Simulation summary

Crystal, Symmetry, System, Method, Remark, Result
NiAl (nickel monoaluminide), Pm3̄m, "Cd diffusion by exchange with a vacancy, substituting for Ni, as a complex with a vacant Ni site", optB86b-vdW on r2SCAN geometries, not checked against measurements; an upper bound; activation energies built on it missed their lab check, migration barrier (in all three dimensions) 2.49 eV; top of the highest hop in which the guest moves (above the lowest guest-vacancy pair) 1.18 eV
α-aluminum oxide, R3̄c, "(La_Al + C_Al) complex, charge +2, spin 1/2, about C1 symmetry, nucleus: La with 11 O at 2.14 to 3.05 Å, part of the defect, 2.14 Å from the atom with the most spin", DD-PBE0 on HSE06 geometries, -, net spin on the atom (in its Voronoi cell) 0.042 electrons
"extra Ge atom in organosilicate glass (SiCOH), CH₂ bridge fraction 25%", -, "charge q = 0, average of all cells", DD-PBE0 on r2SCAN geometries, not checked against measurements; the glass is a bond-switching model, barrier to migrate 10 Å from its lowest site 2.77 eV
"bare, unpassivated (111) Cu₂O", -, "C atom (in C4H10AlO; bonded to 3 H and Al) of reacted AlMe2(OiPr) (split into C4H10AlO (on Cu and O) and CH3 (on O)), adsorbate coverage of 0.81 per nm²", r2SCAN+rVV10, "another termination may be more stable; the surface is metastable, as it has a lower form; includes a rearrangement of the slab; other products may be lower", shortest bond length C-H 1.09 Å; longest bond length C-H 1.10 Å; bond length C-Al 1.95 Å; height above the adsorbate-free surface's top heavy atom 2.3 Å